crystal, space group, method, result
Cs3N4H12F3, I-43d, r2SCAN, N–H nearest-neighbor distance 1.02 Å; H–F nearest-neighbor distance 1.92 Å; Cs–F nearest-neighbor distance 3.14 Å
V2Fe2PbO8F2, C2/m, r2SCAN+U, V–O nearest-neighbor distance 1.63 Å; Fe–F nearest-neighbor distance 1.97 Å; Pb–O nearest-neighbor distance 2.56 Å